Simulation summary

cubic AuZn(100) grown on rhombohedral AlF₃(01-12)
functional: r2SCAN+rVV10
shortest distance across: 2.04 Å
interface dipole: -1.45 eV

Ge(001) contacted by V₃Si
functional: r2SCAN with HSE06 band edges
electron barrier: 0.64 eV
hole barrier: 0.01 eV

hexagonal Cd(10-11) grown on cubic ZnTe(110)
functional: r2SCAN+rVV10
shortest distance across: 2.67 Å
interface dipole: -0.44 eV

cubic C(110) grown on Nowotny–Juza LiZnN(110)
functional: r2SCAN+rVV10
shortest distance across: 1.36 Å

trigonal CaZn₂As₂(0001) grown on monoclinic HfZrO₄(001) [ferroelectric hafnia (100)]
functional: r2SCAN+rVV10 with HSE06 band edges
valence offset (film less substrate): 4.40 eV
conduction offset (film less substrate): -0.10 eV

F-43m CdTe(110) on I41/amd GdVO4(100)
functional: r2SCAN+rVV10 with HSE06 band edges
remark: 4f levels left out
valence offset (film less substrate): 3.31 eV
conduction offset (film less substrate): 0.14 eV

MoSeTe/In2Se3-oct van der Waals heterostructure
functional: HSE06 with r2SCAN's spin-orbit shift
remark: unreliable, as it has next to no gap
calculated lower sheet's gap: 1.504 eV
calculated upper sheet's gap: 1.592 eV

P63/mmc WS2(0001) on P-4m2 Ga2AsP(112) [zincblende (110)]
functional: r2SCAN+rVV10
work of separation: 0.26 J/m²
shortest distance across: 3.41 Å
interface dipole: 0.03 eV